Within SG4, Y$_2$Cu$_2$Ga in No. 65 (remark: doubtful: it includes the strain energy of another functional's geometry) is found to have a formation enthalpy of -0.40 eV/atom.
Zr$_2$Si$_2$TeSe in No. 99 was studied in r2SCAN meta-GGA, where its formation enthalpy equals -1.05 eV/atom.
Ta$_3$Mo$_5$ in No. 139 was studied in SevenNet-0 (machine-learned potential), where its formation enthalpy equals -0.24 eV/atom.
vacancy-ordered double perovskite Rb$_2$ZrCl$_6$ in No. 225 was studied in r2SCAN meta-GGA, where its formation enthalpy equals -2.27 eV/atom.